Computed values

crystal & symmetry & theory & largest atom-resolved magnetic moment [μ_B] & J$_{s}$ [T] & E(lowest non-FM order) − E(FM) [meV per magnetic atom] \\
\hline
V$_{3}$Sc$_{2}$O$_{6}$ & Pnma, no. 62 & r2SCAN+U & 2.15 & 0.00 & -195 \\